DFT results

## amorphous oxide of Ga and Zn in the atomic ratio 5:1, Ga atom (neighbours O at 1.83, 1.84 and 1.92 Å; H at 1.55 Å; nearest metal Ga at 3.03 Å; 1.55 Å from the defect) at an O vacancy holding one H (charge 0; as H on metal; the missing O was bonded to 3 Ga; nearest metals Ga at 1.9 Å, Ga at 1.9 Å, Ga at 2.0 Å, Ga at 3.6 Å and Zn at 3.7 Å)
HSE06 on r²SCAN geometries results
remark: a learned potential made the glass; this form is never the stable one in HSE06
net s spin on the atom (in its PAW sphere): 0.010 electrons
net p spin on the atom (in its PAW sphere): 0.014 electrons
net d spin on the atom (in its PAW sphere): 0.007 electrons

## amorphous In-Ga-Zn oxide (In:Ga:Zn = 1:1:2), Zn atom (neighbours O at 1.97, 1.98 and 2.01 Å; nearest metal Zn at 2.74 Å; 1.86 Å from the defect) with the most spin in its sphere at an O vacancy (charge +1; the missing O was bonded to 1 In, 1 Ga and 2 Zn; nearest metals Zn at 1.9 Å, Zn at 1.9 Å, In at 2.2 Å, Ga at 2.9 Å and Ga at 3.6 Å)
r²SCAN results
remark: a learned potential made the glass; it may ionize in a larger cell; this form is never the stable one in HSE06
net s spin on the atom (in its PAW sphere): 0.053 electrons
net p spin on the atom (in its PAW sphere): 0.048 electrons
net d spin on the atom (in its PAW sphere): 0.007 electrons

## amorphous phase of In-Ga-Zn-O with 2:3:1 cation stoichiometry, In atom (neighbours O at 2.12, 2.14, 2.23 and 2.36 Å; H at 2.03 Å; nearest metal Ga at 2.90 Å; 1.84 Å from the defect) at an O vacancy holding one H (charge 0; as H on metal; the missing O was bonded to 1 In and 2 Ga; nearest metals In at 1.8 Å, Ga at 1.9 Å, Ga at 2.4 Å, Zn at 2.8 Å and In at 3.0 Å)
LAK on r²SCAN geometries results
remark: a learned potential made the glass; this form is never the stable one in HSE06
net s spin on the atom (in its PAW sphere): 0.032 electrons
net p spin on the atom (in its PAW sphere): 0.028 electrons
net d spin on the atom (in its PAW sphere): 0.009 electrons

## a-InGaZnO4 (low density, 5.24 g/cc), In atom (neighbours O at 2.00, 2.06, 2.11 and 2.14 Å; nearest metal Zn at 2.91 Å; 2.48 Å from the defect) at an O vacancy (charge +1; the missing O was bonded to 2 In and 1 Zn; nearest metals Zn at 1.9 Å, In at 2.3 Å, In at 2.5 Å, Ga at 3.1 Å and Ga at 3.8 Å)
r²SCAN results
remark: a learned potential made the glass; this form is never the stable one in HSE06
net s spin on the atom (in its PAW sphere): 0.003 electrons
net p spin on the atom (in its PAW sphere): 0.001 electrons
net d spin on the atom (in its PAW sphere): 0.002 electrons

## amorphous phase of In-Ga-Zn-O with 1:1:4 cation stoichiometry, Zn atom (neighbours O at 1.94, 1.95 and 2.06 Å; nearest metal Zn at 2.71 Å; 1.71 Å from the defect) at an O vacancy (charge +1; the missing O was bonded to 1 In and 2 Zn; nearest metals Zn at 1.6 Å, Zn at 1.7 Å, Zn at 2.7 Å, In at 3.0 Å and In at 3.1 Å)
LAK on r²SCAN geometries results
remark: a learned potential made the glass; it may ionize in a larger cell; this form is never the stable one in HSE06
net s spin on the atom (in its PAW sphere): 0.052 electrons
net p spin on the atom (in its PAW sphere): 0.048 electrons
net d spin on the atom (in its PAW sphere): 0.013 electrons

## amorphous oxide of In and Ga in the atomic ratio 1:2, O atom (neighbours Ga at 1.94 Å (which has 5 O), In at 2.20 Å (5 O), In at 2.23 Å (6 O); H at 1.81 Å; 1.81 Å from the defect) with the most spin in its sphere at an O vacancy holding two H (charge +1; as two H on metals; the missing O was bonded to 1 In and 2 Ga; nearest metals Ga at 1.8 Å, In at 2.4 Å, In at 3.1 Å, Ga at 3.3 Å and Ga at 3.4 Å)
r²SCAN results
remark: a learned potential made the glass; this form is never the stable one in HSE06
net s spin on the atom (in its PAW sphere): 0.014 electrons
net p spin on the atom (in its PAW sphere): 0.340 electrons

## amorphous In-Ga-Zn oxide (In:Ga:Zn = 2:1:2), In atom (neighbours O at 2.09, 2.12, 2.13, 2.18, 2.18 and 2.26 Å; nearest metal Ga at 2.89 Å; 6.94 Å from the defect) at an O vacancy holding one H (charge 0; as H on metal; the missing O was bonded to 2 In and 2 Zn; nearest metals Zn at 1.9 Å, In at 2.1 Å, In at 2.3 Å, Zn at 2.4 Å and Ga at 2.7 Å)
r²SCAN results
remark: a learned potential made the glass; it may ionize in a larger cell; this form is never the stable one in HSE06
net s spin on the atom (in its PAW sphere): 0.002 electrons
net p spin on the atom (in its PAW sphere): 0.000 electrons
net d spin on the atom (in its PAW sphere): 0.000 electrons

## amorphous Ga-Zn oxide (Ga:Zn = 1:2), O atom (neighbours Zn at 1.91 Å (which has 3 O), Zn at 1.93 Å (4 O), Zn at 1.98 Å (4 O), Zn at 2.02 Å (4 O); 3.24 Å from the defect) at an O vacancy (charge +1; the missing O was bonded to 4 Zn; nearest metals Zn at 1.8 Å, Zn at 2.0 Å, Zn at 2.1 Å, Ga at 2.9 Å and Zn at 3.0 Å)
LAK on r²SCAN geometries results
remark: a learned potential made the glass; this form is never the stable one in HSE06
net s spin on the atom (in its PAW sphere): 0.003 electrons
net p spin on the atom (in its PAW sphere): 0.042 electrons

## amorphous oxide of Ga and Zn in the atomic ratio 1:5, Zn atom (neighbours O at 1.89, 1.98, 1.99 and 2.04 Å; nearest metal Zn at 2.90 Å; 3.47 Å from the defect) at interstitial H (charge 0; as H on metal; nearest metals Zn at 1.7 Å, Zn at 1.8 Å, Zn at 3.1 Å, Zn at 3.3 Å and Ga at 3.3 Å)
r²SCAN results
remark: a learned potential made the glass; the structure isn't a minimum in HSE06; this form is never the stable one in HSE06
net s spin on the atom (in its PAW sphere): -0.002 electrons
net p spin on the atom (in its PAW sphere): -0.001 electrons
net d spin on the atom (in its PAW sphere): 0.010 electrons

## amorphous oxide of Ga and Zn in the atomic ratio 1:1, O atom (neighbours Ga at 1.82 Å (which has 4 O), Ga at 1.89 Å (3 O), Ga at 1.93 Å (5 O); 2.98 Å from the defect) at an O vacancy holding one H (charge 0; as H on metal; the missing O was bonded to 2 Ga and 2 Zn; nearest metals Ga at 1.6 Å, Ga at 1.7 Å, Zn at 2.1 Å, Zn at 2.4 Å and Zn at 2.9 Å)
LAK on r²SCAN geometries results
remark: a learned potential made the glass; this form is never the stable one in HSE06
net s spin on the atom (in its PAW sphere): 0.004 electrons
net p spin on the atom (in its PAW sphere): 0.041 electrons

## amorphous oxide of Ga and Zn in the atomic ratio 2:1, O atom (neighbours Ga at 1.88 Å (which has 4 O), Ga at 1.89 Å (3 O), Ga at 1.92 Å (4 O); 3.13 Å from the defect) at an O vacancy (charge +1; the missing O was bonded to 3 Ga; nearest metals Ga at 1.8 Å, Ga at 1.8 Å, Ga at 2.6 Å, Ga at 3.5 Å and Ga at 3.5 Å)
HSE06 on r²SCAN geometries results
remark: a learned potential made the glass; this form is never the stable one in HSE06
net s spin on the atom (in its PAW sphere): 0.007 electrons
net p spin on the atom (in its PAW sphere): 0.056 electrons

## amorphous oxide of In and Zn in the atomic ratio 1:2, O atom (neighbours Zn at 1.95 Å (which has 4 O), Zn at 1.95 Å (3 O), Zn at 2.07 Å (4 O), In at 2.09 Å (5 O); 2.42 Å from the defect) at interstitial H (charge 0; as H on metal; nearest metals Zn at 1.7 Å, Zn at 1.8 Å, In at 2.8 Å, Zn at 2.9 Å and Zn at 3.3 Å)
HSE06 on r²SCAN geometries results
remark: a learned potential made the glass; the structure isn't a minimum in HSE06; this form is never the stable one in HSE06
net s spin on the atom (in its PAW sphere): 0.003 electrons
net p spin on the atom (in its PAW sphere): 0.090 electrons

## amorphous phase of In-Ga-Zn-O with 4:1:1 cation stoichiometry, In atom (neighbours O at 2.15, 2.16, 2.18, 2.26, 2.28 and 2.31 Å; nearest metal In at 3.14 Å; 2.4 Å from the defect) at an O vacancy holding one H (charge 0; as H on metal; the missing O was bonded to 1 In and 2 Ga; nearest metals In at 1.9 Å, Zn at 2.0 Å, In at 2.4 Å, In at 2.5 Å and Ga at 3.4 Å)
r²SCAN results
remark: a learned potential made the glass; the structure isn't a minimum in HSE06; this form is never the stable one in HSE06
net s spin on the atom (in its PAW sphere): -0.001 electrons
net p spin on the atom (in its PAW sphere): -0.001 electrons
net d spin on the atom (in its PAW sphere): 0.001 electrons

## amorphous phase of In-Ga-Zn-O with 1:4:1 cation stoichiometry, Ga atom (neighbours O at 1.83, 1.88, 1.89 and 1.90 Å; nearest metal Zn at 2.94 Å; 2.71 Å from the defect) at interstitial H (charge 0; as H on metal; nearest metals Zn at 1.7 Å, Ga at 2.1 Å, Ga at 2.6 Å, Ga at 2.7 Å and Ga at 3.1 Å)
HSE06 on r²SCAN geometries results
remark: a learned potential made the glass; this form is never the stable one in HSE06
net s spin on the atom (in its PAW sphere): -0.001 electrons
net p spin on the atom (in its PAW sphere): -0.002 electrons
net d spin on the atom (in its PAW sphere): 0.000 electrons

## amorphous phase of In-Ga-Zn-O with 3:1:1 cation stoichiometry, In atom (neighbours O at 2.09, 2.09, 2.16 and 2.24 Å; H at 2.23 Å; nearest metal Ga at 2.83 Å; 2.1 Å from the defect) at an O vacancy holding one H (charge 0; as H on metal; the missing O was bonded to 2 In, 1 Ga and 1 Zn; nearest metals In at 2.0 Å, In at 2.1 Å, In at 2.5 Å, Zn at 2.6 Å and Ga at 3.2 Å)
r²SCAN results
remark: a learned potential made the glass; this form is never the stable one in HSE06
net s spin on the atom (in its PAW sphere): 0.044 electrons
net p spin on the atom (in its PAW sphere): 0.036 electrons
net d spin on the atom (in its PAW sphere): 0.009 electrons

## amorphous oxide of In and Ga in the atomic ratio 1:1, In atom (neighbours O at 2.11, 2.12, 2.16, 2.18, 2.27 and 2.54 Å; nearest metal In at 3.21 Å; 4.76 Å from the defect) at an O vacancy (charge +1; the missing O was bonded to 1 In and 2 Ga; nearest metals Ga at 1.9 Å, Ga at 2.0 Å, In at 2.5 Å, In at 2.9 Å and Ga at 3.2 Å)
r²SCAN results
remark: a learned potential made the glass; it may ionize in a larger cell; this form is never the stable one in HSE06
net s spin on the atom (in its PAW sphere): 0.005 electrons
net p spin on the atom (in its PAW sphere): 0.003 electrons
net d spin on the atom (in its PAW sphere): 0.001 electrons

## amorphous oxide of In and Zn in the atomic ratio 1:3, O atom (neighbours Zn at 1.84 Å (which has 3 O), Zn at 2.00 Å (4 O), Zn at 2.04 Å (4 O), Zn at 2.06 Å (4 O); 2.66 Å from the defect) at an O vacancy holding two H (charge +1; as two H on metals; the missing O was bonded to 4 Zn; nearest metals Zn at 1.7 Å, Zn at 2.0 Å, Zn at 2.5 Å, Zn at 3.2 Å and Zn at 3.5 Å)
LAK on r²SCAN geometries results
remark: a learned potential made the glass; the structure isn't a minimum in HSE06; this form is never the stable one in HSE06
net s spin on the atom (in its PAW sphere): 0.002 electrons
net p spin on the atom (in its PAW sphere): 0.066 electrons

## amorphous phase of In-Ga-Zn-O with 1:3:2 cation stoichiometry, Ga atom (neighbours O at 1.82, 1.87 and 1.88 Å; nearest metal Zn at 2.92 Å; 1.76 Å from the defect) with the most spin in its sphere at an O vacancy (charge +1; the missing O was bonded to 3 In and 1 Ga; nearest metals Ga at 1.8 Å, In at 2.4 Å, In at 2.5 Å, In at 2.6 Å and Zn at 3.0 Å)
HSE06 on r²SCAN geometries results
remark: a learned potential made the glass; this form is never the stable one in HSE06
net s spin on the atom (in its PAW sphere): 0.103 electrons
net p spin on the atom (in its PAW sphere): 0.101 electrons
net d spin on the atom (in its PAW sphere): 0.005 electrons

## In2O3 (amorphous), H atom (neighbours In at 1.80 Å (which has 4 O); nearest O at 2.85 and 2.94 Å) at an O vacancy holding one H (charge 0; as H on metal; the missing O was bonded to 3 In; nearest metals In at 2.1 Å, In at 2.5 Å, In at 2.5 Å, In at 3.3 Å and In at 3.6 Å)
r²SCAN results
remark: a learned potential made the glass; it may ionize in a larger cell; this form is never the stable one in HSE06
net s spin on the atom (in its PAW sphere): 0.009 electrons

## amorphous phase of In-Ga-Zn-O with 2:1:1 cation stoichiometry, H atom (neighbours Zn at 1.69 Å (which has 4 O), In at 2.07 Å (5 O); nearest O at 2.32 and 2.45 Å) at interstitial H (charge 0; as H on metal; nearest metals Zn at 1.7 Å, In at 2.1 Å, Zn at 2.6 Å, In at 2.8 Å and In at 3.0 Å)
HSE06 on r²SCAN geometries results
remark: a learned potential made the glass; the structure isn't a minimum in HSE06; this form is never the stable one in HSE06
net s spin on the atom (in its PAW sphere): 0.177 electrons

## amorphous phase of In-Ga-Zn-O with 3:1:2 cation stoichiometry, In atom (neighbours O at 2.12, 2.17, 2.18, 2.22, 2.29 and 2.56 Å; nearest metal Zn at 3.09 Å; 3.07 Å from the defect) at interstitial H (charge 0; as H on metal; nearest metals In at 2.4 Å, Zn at 2.7 Å, Zn at 2.8 Å, Zn at 3.0 Å and In at 3.1 Å)
LAK on r²SCAN geometries results
remark: a learned potential made the glass; the structure isn't a minimum in HSE06; this form is never the stable one in HSE06
net s spin on the atom (in its PAW sphere): -0.001 electrons
net p spin on the atom (in its PAW sphere): -0.001 electrons
net d spin on the atom (in its PAW sphere): 0.000 electrons

## amorphous In-Zn oxide (In:Zn = 1:1), O atom (neighbours Zn at 1.93 Å (which has 5 O), Zn at 1.94 Å (4 O), In at 2.17 Å (5 O), In at 2.30 Å (4 O); 3.43 Å from the defect) at an O vacancy (charge +1; the missing O was bonded to 2 In and 1 Zn; nearest metals In at 2.0 Å, Zn at 2.1 Å, In at 2.3 Å, In at 3.1 Å and Zn at 3.8 Å)
r²SCAN results
remark: a learned potential made the glass; it may ionize in a larger cell; this form is never the stable one in HSE06
net s spin on the atom (in its PAW sphere): 0.006 electrons
net p spin on the atom (in its PAW sphere): 0.043 electrons

## Ga2O3 (amorphous), Ga atom (neighbours O at 1.88, 1.91, 1.95, 1.95 and 2.06 Å; nearest metal Ga at 2.87 Å; 3.17 Å from the defect) at interstitial H (charge 0; as unbonded H; nearest metals Ga at 2.6 Å, Ga at 2.9 Å, Ga at 2.9 Å, Ga at 2.9 Å and Ga at 3.0 Å)
HSE06 on r²SCAN geometries results
remark: a learned potential made the glass; the structure isn't a minimum in HSE06; this form is never the stable one in HSE06
net s spin on the atom (in its PAW sphere): -0.001 electrons
net p spin on the atom (in its PAW sphere): -0.001 electrons
net d spin on the atom (in its PAW sphere): 0.000 electrons

## amorphous In-Zn oxide (In:Zn = 5:1), O atom (neighbours Zn at 2.02 Å (which has 4 O), In at 2.21 Å (6 O), In at 2.22 Å (6 O), In at 2.22 Å (6 O); 2.7 Å from the defect) at an O vacancy holding two H (charge +1; as two H on metals; the missing O was bonded to 3 In; nearest metals In at 2.1 Å, In at 2.1 Å, In at 2.2 Å, Zn at 3.3 Å and Zn at 3.4 Å)
r²SCAN results
remark: a learned potential made the glass; the structure isn't a minimum in HSE06; this form is never the stable one in HSE06
net s spin on the atom (in its PAW sphere): 0.003 electrons
net p spin on the atom (in its PAW sphere): 0.080 electrons